First-principles data

PBEsol predicts that the (10-10) rhombohedral CuAuPt2 surface [#166] (film 8.0 angstroms in thickness) has a density of electronic states g(E) within roughly 0.2 eV on either side of the Fermi level of 0.832 states/eV per atom.

PBEsol gives the (10-10) hexagonal Mn2Ge surface [#189] (film 16.7 angstroms in thickness) a density of electronic states g(E) within roughly 0.2 eV on either side of the Fermi level of 0.726 states/eV per atom, a spin polarization P close to the Fermi level of -8.59 % and a largest local spin magnetic moment μ_spin of 3.231 μB.

HSEsol gives the (001) monoclinic In6AuPd5 surface [#10] (film 14.0 angstroms in thickness) a density of electronic states g(E) within roughly 0.2 eV on either side of the Fermi level of 0.277 states/eV per atom.

HISS gives the (101) tetragonal Ga6Sr surface [#125] (film 7.2 angstroms in thickness) (remark: doubtful) a density of electronic states g(E) within roughly 0.2 eV on either side of the Fermi level of 0.311 states/eV per atom.

PBEsol gives SrCuAsF [P4/nmm] a density of electronic states g(E) within roughly 0.2 eV on either side of the Fermi level of 0.374 states/eV per atom.

SCAN gives the (001) surface of RhGa4 [P-421c] (9.7 Å film) (remark: doubtful) a density of electronic states g(E) within roughly 0.2 eV on either side of the Fermi level of 0.247 states/eV per atom.

WC gives hexagonal Al3PdMg3Ge2 [#189] a density of electronic states g(E) within roughly 0.2 eV on either side of the Fermi level of 0.195 states/eV per atom.

HSE06 gives tetragonal Mn3V2Ta [#123] a density of electronic states g(E) within roughly 0.2 eV on either side of the Fermi level of 0.175 states/eV per atom.

r2SCAN predicts that the (11-20) surface of CaCu3 [R-3m] (4.1 Å film) (remark: doubtful) has a density of electronic states g(E) within roughly 0.2 eV on either side of the Fermi level of 0.342 states/eV per atom.

BEEF-vdW predicts that the (110) surface of HfCu2In [Fm-3m] (6.7 Å film) has a density of electronic states g(E) within roughly 0.2 eV on either side of the Fermi level of 0.683 states/eV per atom.

PBEsol predicts that hexagonal Fr3As [#194] has a density of electronic states g(E) within roughly 0.2 eV on either side of the Fermi level of 0.581 states/eV per atom, a single-crystal elastic constant C11 of 11.81 GPa, a single-crystal elastic constant C12 of 13.71 GPa, a single-crystal elastic constant C13 of 5.13 GPa, a single-crystal elastic constant C33 of 26.56 GPa and a single-crystal elastic constant C44 of 3.69 GPa.

LDA predicts that the (110) tetragonal Bi2Ga surface [#139] (film 13.2 angstroms in thickness) has a density of electronic states g(E) within roughly 0.2 eV on either side of the Fermi level of 0.437 states/eV per atom.

r2SCAN predicts that the (100) tetragonal CuScMg2 surface [#139] (film 6.7 angstroms in thickness) (remark: doubtful) has a density of electronic states g(E) within roughly 0.2 eV on either side of the Fermi level of 0.644 states/eV per atom.

MS1 predicts that the (100) tetragonal Ga2IrRuSr surface [#119] (film 12.7 angstroms in thickness) has a density of electronic states g(E) within roughly 0.2 eV on either side of the Fermi level of 0.630 states/eV per atom.

PBEsol predicts that the (110) orthorhombic PtMoTi3 surface [#63] (film 8.5 angstroms in thickness) has a density of electronic states g(E) within roughly 0.2 eV on either side of the Fermi level of 0.960 states/eV per atom.

MS-PBEl gives hexagonal GaAu2Y3Mg3 [#189] (remark: doubtful) a density of electronic states g(E) within roughly 0.2 eV on either side of the Fermi level of 0.602 states/eV per atom.

v2-sregTM predicts that the (110) surface of MgYPdAg [F-43m] (7.2 Å film) (remark: doubtful) has a density of electronic states g(E) within roughly 0.2 eV on either side of the Fermi level of 0.653 states/eV per atom.

r2SCAN predicts that the (001) monoclinic Al2Zn3Pd2 surface [#12] (film 12.6 angstroms in thickness) has a density of electronic states g(E) within roughly 0.2 eV on either side of the Fermi level of 0.347 states/eV per atom.

HSE06 predicts that the (10-10) surface of IrCu3 [P63/mmc] (9.0 Å film) has a density of electronic states g(E) within roughly 0.2 eV on either side of the Fermi level of 0.543 states/eV per atom.

PBEsol gives monoclinic Au4PdSc [#12] a density of electronic states g(E) within roughly 0.2 eV on either side of the Fermi level of 0.433 states/eV per atom, a shear modulus (VRH average) of 46.05 GPa, a Young's modulus (Voigt–Reuss–Hill average) of 126.3 GPa, a ν_H of 0.371, a longitudinal wave speed c_L in a polycrystal of 3.812 km s⁻¹ and a transverse elastic wave velocity in the polycrystal of 1.724 km s⁻¹.

r2SCAN+SOC gives the (100) surface of Sc2Cu2Sn [P4/mbm] (3.5 Å film) a density of electronic states g(E) within roughly 0.2 eV on either side of the Fermi level of 0.880 states/eV per atom.

PBEsol gives the (001) tetragonal yttrium dicarbide surface (film 9.2 angstroms in thickness) a density of electronic states g(E) within roughly 0.2 eV on either side of the Fermi level of 0.353 states/eV per atom.

PBEsol gives the (100) orthorhombic RuHfSi surface [#62] (film 15.9 angstroms in thickness) a density of electronic states g(E) within roughly 0.2 eV on either side of the Fermi level of 0.611 states/eV per atom.

HSE06 predicts that the (311) surface of Pt [Fm-3m] (9.5 Å film) has a density of electronic states g(E) within roughly 0.2 eV on either side of the Fermi level of 1.069 states/eV per atom.